Computed values

According to r²SCAN, an H atom (neighbours Ga at 1.61 Å (which has 4 O), In at 2.19 Å (5 O); nearest O at 2.49 and 2.59 Å) at an O vacancy holding one H (charge +1; as H on metal; the missing O was bonded to 1 In and 2 Ga; nearest metals Ga at 1.8 Å, In at 2.2 Å, Ga at 2.9 Å, Ga at 3.4 Å and Ga at 3.6 Å) in amorphous 2:3:1 indium-gallium-zinc oxide (remark: such values missed their lab check, which had only other elements; a learned potential made the glass; includes a lasting rearrangement of the glass) has a quadrupole coupling C_Q of ²H of 0.062 MHz and a field-gradient asymmetry η of 0.30.
At the r2SCAN on r2SCAN+rVV10 geometries level, a C atom (in C2F3O2; bonded to 2 O and C) of reacted CF3COOH (split into C2F3O2 (on Ti) and H (on N)) on bare TiN (100) substrate (at a coverage of 0.86/nm²) (remark: other products may be lower) shows a Bader charge of C (ground state) of 1.76 e, a Bader charge of C (with the core hole, counting its charge) of 0.44 e and an adsorbate's gain of Bader electrons with the core hole (which overstates the charge transfer) of 1.06.
According to a mean-field microkinetic model on r2SCAN+rVV10//rev-vdW-DF2 (worse than guessing on published processes), thermal ALD of TaSi2 on Si-terminated TaSi2(10-12) from Ta((CH3)3CN)(N(CH3)2)3, then SiH3CH3 (doses: 10 Pa for 2 s then 100 Pa for 10 s, with 5 s purges) (remark: this model missed its lab check; growth from the precursor alone may be false; the model has no sink for the precursor's carbon, so any that stays limits growth; saturation is unsure, as dense layers rebuild the surface; no growth of TaSi2, with solid Si3N4 favoured; that may be false, as this functional puts deposition too far uphill) has a net Si growth per cycle (100 °C) of 0.00 atoms/nm², a net Ta growth per cycle (100 °C) of 0.00 atoms/nm², a net Si growth per cycle (400 °C) of 0.00 atoms/nm² and a net Ta growth per cycle (400 °C) of 0.00 atoms/nm².
According to PBE0-D3(BJ)//ωB97X-D3(BJ), the gas-phase ion-pair formation e⁻ + BH2(SiMe3) → BH(SiMe3)⁺ + H⁻ + e⁻ (remark: not checked against measurements) has a thermochemical threshold energy at 0 K of 10.49 eV.
According to LAK on r2SCAN geometries, an In atom (neighbours O at 2.00, 2.03, 2.09 and 2.12 Å; nearest metal In at 3.16 Å; 2.61 Å from the defect) at an O vacancy (charge +2; the missing O was bonded to 3 In and 1 Zn; nearest metals In at 2.4 Å, Zn at 2.5 Å, In at 2.6 Å, In at 2.6 Å and In at 3.4 Å) in amorphous 2:1:1 indium-gallium-zinc oxide (remark: such values missed their lab check, which had only other elements; a learned potential made the glass) has a quadrupole coupling C_Q of ¹¹⁵In of 457 MHz and a field-gradient asymmetry η of 0.48.
At the RPBE//r2SCAN+rVV10 level, the reaction Zn(C2H5)2(g) + NH2* → NH(ZnC2H5)* + C2H6(g) (exchange with a surface group; the two bonds swap partners) at a surface Ga atom on otherwise clean GaN(10-10) (a neighbouring N bears H, 1.32 nm² cell) (remark: not checked against measurements) shows an adsorption energy before reaction (negative if bound) of 0.44 eV, a reaction energy (from the separated reactants to the separated products) of -0.76 eV, a reaction energy (from the separated reactants to the adsorbed products, before desorption) of -0.55 eV and a desorption energy of the gaseous product of -0.21 eV.
According to r2SCAN-D4//ωB97X-D3(BJ), the gas-phase dissociative electron attachment e⁻ + GeH2(vinyl) → GeH(vinyl) + H⁻ (remark: not checked against measurements) has a thermochemical threshold energy at 0 K of 1.81 eV.
At the RPBE on r2SCAN geometries level, Re migration by the vacancy mechanism in Re in P63/mmc (self-diffusion) shows an activation energy of diffusion with equilibrium vacancies of 4.74 eV.
According to r2SCAN + Landauer transport, RuAl (CsCl structure) Σ3 (111)[1-10] STGB containing S substituted for Ru (solute coverage of 3.24 nm⁻²) (remark: this method missed its lab check on pure metals' clean boundaries; may not be converged) has a specific resistance added to the clean boundary's of 0.69 fΩ m², a specific resistance of 2.19 fΩ m², a mean electron reflection probability of 75.3 % and a Landauer conductance per area of 0.3431 ×10¹⁵ S/m².
At the r2SCAN-D4//PBE0-D3(BJ) level, the gas-phase reaction CHCCHCCCHCHO → CHCCHCCCH + HCO (remark: not checked against measurements) shows a reaction enthalpy at 298 K of 323.7 kJ/mol.
At the transition-state theory on HSE06-D3(BJ)//r2SCAN+rVV10 with a ωB97M-V cluster correction level, the reaction AsH2C(CH3)3(g) → AsHC(CH3)3* + H* (dissociative adsorption) at two bonded surface atoms (bare Ge and bare Ge) on H-covered Ge(110) surface, apart from the reacting sites (periodic surface cell, 1.36 nm²) (remark: r2SCAN+rVV10 missed its lab check on barriers) shows a log10 of the rate constant of crossing the barrier in s⁻¹ (from the adsorbed state, 300 °C) of 3.7, a log10 of the rate constant of crossing the barrier in s⁻¹ (from the adsorbed state, 400 °C) of 5.1 and a log10 of the rate constant of crossing the barrier in s⁻¹ (from the adsorbed state, 500 °C) of 6.1.
At the transition-state theory on optB88-vdW//r2SCAN+rVV10 (no better than guessing on published processes) level, the initial uptake of MoOF4 after the inhibitor aniline (100 Pa; a layer with a one-molecule gap in each cell wherever it stays) on bare TiN(100) versus amorphous SiO2 with 4.1 OH per nm² (precursor at 10 Pa) (remark: r2SCAN+rVV10 missed its lab check on sticking probabilities; first steps on ideal surfaces, not a film's selectivity; one patch of a glass that a learned potential made; the slab has a lower form; this approach missed its lab check on selectivity; uptake on TiN(100) may be too high) shows a log10 of the uptake rate on TiN(100) over that on SiO2 (250 °C) of 0.1, a log10 of the uptake rate on TiN(100) over that on SiO2 (400 °C) of 0.8 and a log10 of the uptake rate on TiN(100) over that on SiO2 (550 °C) of 1.5.
At the ωB97M-V//r2SCAN+rVV10 level, PH3 adsorbed on a-Al2O3 (7.2 OH/nm²) (simulation cell cross-section 1.11 nm²) (remark: not checked against measurements; includes a surface proton's move; one patch of a glass that a learned potential made; the slab has a lower form) shows a molecular adsorption energy (negative if bound) of -0.49 eV.
According to B2GP-PLYP-D3(BJ)//ωB97X-D3(BJ), the gas-phase dissociative electron attachment e⁻ + PO2I → POI⁻ + O (remark: not checked against measurements) has a thermochemical threshold energy at 0 K of 3.23 eV.
At the ωB97M-V/SMD//B3LYP-D4 level, the aqueous cleavage of the Si-N bond of Si(NH2)F2-NH2 (a cluster model of silicon nitride) by HF (3 further explicit waters, etchant at 1 mol/L, associative path) (remark: this method missed its lab check; ωB97M-V's Si-N barriers are far below those from measured etch rates) shows a gas-phase electronic part of the Gibbs energy barrier at 25 °C of 43.9 kJ/mol, a continuum solvation part of the Gibbs energy barrier at 25 °C of 19.5 kJ/mol, a zero-point part of the Gibbs energy barrier at 25 °C of -9.1 kJ/mol, a thermal enthalpy part of the Gibbs energy barrier at 25 °C of 1.9 kJ/mol and an entropic (-TΔS) part of the Gibbs energy barrier at 25 °C of -3.7 kJ/mol.
According to HSE06-D3(BJ)//r2SCAN+rVV10, the reaction O-GaMe2* + O3 → O-GaMe(OOOMe)* (oxidant's insertion; following O-H* + GaMe3 → O-GaMe2* + CH4; the grafted Ga is bonded to one O and one OH of the surface) on hydroxylated β-Ga2O3(010), with 5.8 terminal OH and 5.8 bridging OH per nm² (1.37 nm² cell) (remark: not checked against measurements) has a reaction energy (from the separated reactants to the product) of -3.42 eV.
At the RPBE//rev-vdW-DF2 level, the reaction Ni(CH3CH(CH3)NC(CH3)NC(CH3)CH3)(iPr-amd)* → Ni(iPr-amd)* + CH3CH(CH3)NC(CH3)NC(CH3)CH3* on Ni-terminated δ-Ni2Si(100) (axes b < a < c) (iPr-amd: N,N'-diisopropylacetamidinate) (remark: this method puts whole depositions too far uphill) shows a reaction energy (each species adsorbed separately) of -1.27 eV.
According to B3LYP-D4/C-PCM, the fourth transition state in the aqueous cleavage of the Ge-O bond of Ge(OH)F2-OGe(OH)3 (a cluster model of GeO2) by F⁻ (3 further explicit waters, etchant at 1 mol/L, associative path; at this point: Ge-O breaks) has a Ge-O distance (bond to the leaving group) of 2.640 Å and a magnitude of the imaginary frequency of 46 cm-1.
According to r2SCAN with a full core hole, an O atom (neighbours In at 2.10 Å (which has 5 O), In at 2.15 Å (6 O), In at 2.26 Å (6 O)) in amorphous In2O3 (defect-free, quenched sample 2, 1 eV broadening, energy scale calibrated to ZnO's measured peak) (remark: such values missed their lab check; a learned potential made the glass) has an onset of the O K-edge absorption (where the cross-section reaches 0.25 Mb) of 530.77 eV, a centroid of the O K-edge absorption (over 528 to 548 eV) of 537.82 eV, a peak energy of the O K-edge absorption (1st of 3 peaks) of 532.9 eV, a peak energy of the O K-edge absorption (2nd of 3 peaks) of 537.4 eV and a peak energy of the O K-edge absorption (3rd of 3 peaks) of 543.7 eV.
At the RPBE at r2SCAN's lattice level, Lu on Hf's site next to Si on Hf's site in monoclinic HfO2 in P21/c (charge -1, C1 symmetry, local vibrational mode: the 2nd highest of 2, mainly a stretch of O-Si) (remark: its lab check passed, but had no case like this; may lie within the host's longitudinal optical band) shows a harmonic wavenumber of 840 cm-1.
At the optB88-vdW//r2SCAN+rVV10 level, HfCl4 adsorbed on amorphous SiO2 dried to 1.4 free OH per nm², with strained Si atoms exposed (simulation cell cross-section 1.45 nm²) (remark: not checked against measurements; one patch of a glass that a learned potential made; the slab has a lower form) shows a molecular adsorption energy (negative if bound) of -1.25 eV.
At the harmonic transition-state theory on RPBE//rev-vdW-DF2 level, the surface reaction SiBr2N(CH3)2_ads → N(CH3)2_ads + SiBr2_ads on NbSi2(10-12), Si termination shows a log10 of the forward rate constant in s⁻¹ (200 °C) of 9.0, a log10 of the forward rate constant in s⁻¹ (300 °C) of 9.8, a log10 of the forward rate constant in s⁻¹ (400 °C) of 10.3 and a log10 of the backward rate constant in s⁻¹ (300 °C, per site at unit coverages) of 10.6.
According to optB88-vdW//rev-vdW-DF2, CH3CH2OH* + F* -> CH3CH2O* + HF* on Mo (110) (remark: not checked against measurements) has a reaction energy (each species adsorbed separately) of 0.11 eV.
At the HISS level, a defect pair of the H interstitial and the O interstitial in beta-Si3N4 in #176 (spin magnetic moments of 1 and 0 μB in charge states 0 and -1, respectively, metastable in charge state 0) (remark: one charge is never the lowest (negative U)) shows a mass-weighted displacement ΔQ between the charge states (0/-1) of 2.91 amu^½ Å and a largest displacement of an atom between the charge states (0/-1) of 0.47 Å.